Compound; System; Method; Remark; Result
(101)-oriented alpha-cristobalite SiO2 with a silanol number of 4.9 OH/nm2 (all single silanols); "reaction O-AsCl2* + H2O → O-AsCl(OH)* + HCl (co-reactant's ligand exchange; following O-H* + AsCl3 → O-AsCl2* + HCl; the grafted As is bonded to one O of the surface), A_cell = 1.63 nm²"; RPBE//r2SCAN+rVV10; not checked against measurements; "reactant E_ad (negative for exothermic adsorption) -0.41 eV; energy of reaction ΔE_r (reactants and products both separated) 0.29 eV; reaction energy ΔE at the best site sampled, with reactants and products at infinite separation 0.11 eV; reaction energy from isolated reactants to adsorbed products (before desorption) 0.15 eV; energy required to desorb the gaseous product 0.15 eV"
Si(100)-(2×1) slab fully Cl-capped at the dimers, one Cl per dimer atom; "etch step (*O)(*Si)(*SiCl)SiCl + Cl(g) → (*O)(*SiCl)SiCl2 + *Si• (Cl• breaking the Si-Si back bond; O inserted in one of its back bonds), 1.18 nm² slab cell"; rev-vdW-DF2//r2SCAN+rVV10; "not checked against measurements; without the halogen atom's spin-orbit coupling"; "binding energy of the reactant on the surface before reaction (negative if bound) -0.39 eV; energy change from the separated reactants to the product -2.02 eV"
slab of Ge(110) whose top-layer atoms are each capped with one H; etch step (*Ge)(*GeH)2Ge• + CHF3(g) → (*Ge)(*GeH)2GeF + CHF2(g) (the dangling bond taking F from CHF3), A_cell = 1.36 nm²; RPBE//r2SCAN+rVV10; not checked against measurements; "initial-state adsorption energy E_ad (negative for binding) 0.08 eV; energy of reaction for infinitely separated reactants and products 0.63 eV; reaction energy from separated reactants to adsorbed products 0.70 eV; E_des of the gaseous product -0.07 eV"
bare Si0.5Ge0.5(100) in the p(2×2) buckled-dimer reconstruction; etch step CH2F2(g) → CH2F (on 1 Ge) + F (on 1 Si) (CH2F2 breaking its C-F bond), A_cell = 1.22 nm²; RPBE//r2SCAN+rVV10; "not checked against measurements; one random arrangement of the alloy"; "initial-state adsorption energy E_ad (negative for binding) 0.18 eV; E_rxn (product minus isolated reactants) -1.81 eV"